| crystal | case | theory | remark | ¹⁷O QCC (C_Q) [MHz] | electric-field-gradient (EFG) asymmetry η |
|---|---|---|---|---|---|
| amorphous Ga<sub>2</sub>O<sub>3</sub> (a-Ga<sub>2</sub>O<sub>3</sub>) | O atom (bonded to 3 Ga; 3.80 Å from the defect) at interstitial H (charge +1; as a hydroxyl; nearest metals Ga at 2.4 Å, Ga at 2.5 Å, Ga at 2.8 Å, Ga at 3.0 Å and Ga at 3.1 Å) | DFT (r2SCAN) | such values missed their lab check; a learned potential made the glass; includes a lasting rearrangement of the glass | 5.61 | 0.54 |